Computed values

r2SCAN meta-GGA gives Th₂Hg (I4/mcm) a bulk modulus of 74 GPa.

r2SCAN+rVV10 predicts that HfCoGa₅ (P4/mmm) has a particle elongation (Gibbs–Wulff construction) of 1, a degree of flatness of the equilibrium particle shape of 1.06, an area-averaged γ of the equilibrium crystal shape (ECS) of 1.342 J/m2, a formation energy of a 5 nm nanoparticle of -0.194 eV/atom and a Wulff shape sphericity Ψ of 0.93.

r2SCAN meta-GGA predicts that the FeNi₂(116) surface (I4₁/amd) has a WF of 5.0 eV.

r2SCAN meta-GGA predicts that Nb₂MoB₂ (P4/mbm) has a V/N of 12 A^3/atom.

r2SCAN meta-GGA gives Hg3SeS2 (Cc) a ρ of 7.59 g cm⁻³, a formation energy with respect to competing phases of 25 meV/atom, a cohesive energy of 1.86 eV/atom and an electronic DOS g(E_F) of 0.01 per eV per atom.

r2SCAN+rVV10 gives Ba₅In₂O₂ (Amm2) (spin-unpolarized) a V/N of 33 A^3/atom.

r2SCAN meta-GGA gives the (001) surface of Ba4SbCl5 (Immm) a surface formation energy of 0.2 J/m2.

r2SCAN meta-GGA gives Tm₆NpO₁₂ (R3̄) (remark: 4f moments left out; the magnetic order is undecided) a net magnetic moment μ of 0.1 μB/atom.

r2SCAN+rVV10 gives MgCd₂Te₂S (Cmc2₁) a shear modulus of elasticity of 15 GPa and a Young's modulus E of 40 GPa.

r2SCANh gives Cd₇Be₈SnO₁₆ (I4̄) a calculated energy gap including spin-orbit interaction of 1.22 eV, a ρ of 6.14 g cm⁻³ and a formation energy with respect to competing phases of 182 meV/atom.

r2SCAN meta-GGA predicts that LiPtIn (P6̄m2) has a net magnetic moment μ of 0.0 μB/atom.

r2SCAN+rVV10 predicts that Nd₄AsTe₃ (Cmmm) has a particle elongation (Gibbs–Wulff construction) of 1.04, a degree of flatness of the equilibrium particle shape of 1.017, a fraction of the Wulff shape covered by the predominant {hkl} family of 68 %, an area-averaged γ of the equilibrium crystal shape (ECS) of 0.66 J/m2, a formation energy of a 5 nm nanoparticle of -1.572 eV/atom and a Wulff shape sphericity Ψ of 0.81.

MS2 predicts that PdCu₃Ga₈ (Pm3̄m) has a ρ of 7.38 g cm⁻³ and an electronic DOS g(E_F) of 0.29 per eV per atom.

r2SCAN meta-GGA predicts that the Mn₂Fe₄GeSi(112̄0) surface (R3̄m) has a r²SCAN ΔE_ads(O) of -1.573 eV.

r2SCAN meta-GGA gives a neutral oxygen monovacancy in Ba₂MoO₄ (I4/mmm) a ΔM_tot per vacancy of 0.85 μB.

GGA-PBEsol predicts that Ti₃AuO (Pm3̄m) has a V/N of 14 A^3/atom.

the study of doping limits (r2SCAN+rVV10, against HSE06's band edges) gives ordered BaSe₀.₅S₀.₅ (R3̄m) a p-type doping limit above the VBM of -0.26 eV and an n-type doping limit below the CBM of -1.50 eV.

r2SCAN+rVV10 predicts that the 1T-SiTe₂(0001) surface (P3̄m1) has a surface formation energy of 0.2 J/m2.

r2SCAN meta-GGA gives Zn₇Ta₈VO₂₈ (P1) (remark: the magnetic order is undecided) a net magnetic moment μ of 0.1 μB/atom.

RPBE gives the Fe₃Co₂(112̄0) surface (R3̄m) (slab: large) a RPBE ΔE_ads(*O) of -0.532 eV.

r2SCAN meta-GGA gives NiPt₃Si₄ (P2₁/m) a ρ of 10.97 g cm⁻³, a formation energy with respect to competing phases of 5 meV/atom, a cohesive energy of 5.68 eV/atom and an electronic DOS g(E_F) of 0.25 per eV per atom.

r2SCAN+rVV10 predicts that LiSrBS3 (Pnma) has a bulk modulus of 41 GPa.

RPA, on RPBE's structures gives the NaBa₃O(101̄0) surface (P6₃/mmc) (sites: 1) a hydrogen adsorption energy in the random phase approximation of -0.84 eV.

r2SCAN meta-GGA predicts that the chlorine interstitial in TaV₃C (Pnma) has a Δμ_tot of the cell upon incorporation of a single Cl atom of 0.00 μB.

r2SCAN meta-GGA gives Sc₇In₂₄SbS₄₈ (R3) an E_ST (hole) of 0.26 eV and a depth of the hole polaron level of 0.62 eV.

r2SCAN+rVV10 predicts that InAl₇Si₁₆O₄₀(O₂)₄ (P1) has a ρ of 2.87 g cm⁻³, a formation energy with respect to competing phases of 103 meV/atom and a cohesive energy of 6.20 eV/atom.

r2SCAN meta-GGA gives La6Ge3N2 (I4/mmm) an E_f of -1.1 eV/atom.

HSE06 hybrid DFT predicts that Ra₄Zr₃O₁₀ (I4/mmm) has a calculated direct gap E_g^dir of 4.82 eV and a calculated energy gap including spin-orbit interaction of 4.66 eV.

r2SCAN meta-GGA gives the (001) surface of CuCd2GaS4 (Cm) a surface formation energy of 0.4 J/m2.

r2SCAN+rVV10 gives the Ti₃SiN(011) surface (Cmcm) a surface formation energy of 2.6 J/m2.

r2SCAN meta-GGA predicts that Ga₄As₂O₉ (Pbam) has a net magnetic moment μ of 0.0 μB/atom.

r2SCAN meta-GGA gives the Lu₂Ag₂Sn(101) surface (P4/mbm) a surface formation energy of 1.2 J/m2.